Formula & Symmetry & Method & Remark & Result & experiment \\
\hline
TiOF2 & R-3 & PBEsol & - & theoretical density 2.42 g/cm³ & TiOF2 (cubic, Pm-3m): density = 3.09 g/cm³ (X-ray diffraction) \\
Sm5CuBi3 & P-62m & r2SCAN & - & heat of formation -0.83 eV/atom & - \\
Ti3Sn & Cmcm, #63 & r2SCAN & - & shear modulus G 53 GPa; Young's modulus 137 GPa & - \\
cupric sulfate & Pnma, #62 & r2SCANh & - & calculated direct band gap 2.94 eV; theoretical density 3.92 g/cm³ & density = 3.902 g/cm³ (chalcocyanite, synthetic, from X-ray cell) \\
CaNiSn & Pnma & r2SCAN & - & total magnetic moment per atom 0.00 μ_B/atom & - \\
wolframite indium orthotantalate & P2/c, #13 & r2SCAN & - & direction-averaged CLTE at 300 K (full QHA with r2SCAN) 4.1 ×10⁻⁶ K⁻¹; percentage of the positive CTE contribution offset by negative-Grüneisen modes at 300 K (r2SCAN) 3 % & - \\
caustic soda & Amm2, #38 & r2SCAN+rVV10 & - & theoretical density 2.37 g/cm³; crystal binding energy relative to isolated atoms 3.54 eV/atom & NaOH (Cmcm): density = 2.03 g/cm³, cohesive energy = 999.75 kJ/mol (enthalpy of atomisation at 298.15 K) \\
CeAc3O6 & P3m1, #156 & r2SCAN & - & theoretical density 8.61 g/cm³; energy above the convex hull of competing phases 20 meV atom⁻¹; crystal binding energy relative to isolated atoms 6.75 eV/atom & - \\
Mg2GeO4 & Fd-3m & GW (G0W0 from r2SCAN) & - & calculated band gap 6.53 eV & Mg2GeO4 (spinel, Fd-3m): optical gap = 5.1 eV (film, spectroscopic ellipsometry) \\
Cs2CdTiTe4 & I-42m, #121 & r2SCAN & - & calculated band gap 1.59 eV & - \\
K2Ag2F9 & C2/m & r2SCAN & the magnetic order is undecided & site magnetic moment (max.) 0.77 μB; volume magnetization μ_0M 0.00 T; E(lowest non-FM order) − E(FM) 0.0 meV per magnetic atom & - \\
BaCo4GeO7 & F-43m, #216 & r2SCAN+U & - & total magnetic moment per atom 0.00 μ_B/atom & - \\